formula & case & functional & remark & mean formation energy per adsorbate (5.2 per nm², against CH4(g), H2O(g) and H2(g)) [eV] \\
\hline
adlayer of acac on Ni/Si-terminated NiSi(010) (axes b < a < c) & 1.16 nm² cell, acac: acetylacetonate & optB88-vdW//rev-vdW-DF2 & not checked against measurements; at best metastable in rev-vdW-DF2; a forced packing, past saturation & 5.06 \\